When the (21-1) face of Hf2TiO6 (P2_1/c, #14) is calculated with r2SCAN, the E_vac − E_VBM is 7.29 eV. When the (011) surface of AgBi4ReO10 (P-1) is calculated with r2SCAN, the E_vac − E_VBM is 5.02 eV.